DFT results

When N on O's site near the interface of SiO2 on Si(001) (5.5 Å into the amorphous SiO2 from interface 2, at a site bonded to 2 Si) is calculated with HSE06 (remark: one site in one model), the net spin polarization N↑ − N↓ in charge state 0 is 1 μB, the shortest bond length of the N atom, to Si, charge state 0 is 1.693 Å, the intrinsic atomic orbital (IAO) partial charge of N in charge state 0 is -0.80 e and the peak single-atom spin from Hirshfeld population analysis, on N, in the 0 charge state is 0.75 μB.
When a missing As atom with added H near the Al2O3-on-Ga-terminated-GaAs(001) interface (1.7 Å into the GaAs from interface 1, the upper cation-terminated (001) face of GaAs against Al2O3) is calculated with HSE06 (remark: one site in one model; the passivant doesn't stay bonded at the defect; its depth differs with its charge), the net spin polarization N↑ − N↓ in charge state +1 is 1 μB, the shortest bond length of the H atom, to O, charge state +1 is 1.000 Å, the intrinsic atomic orbital (IAO) partial charge of H in charge state +1 is 0.39 e and the peak single-atom spin from Hirshfeld population analysis, on Ga, in the +1 charge state is 0.22 μB.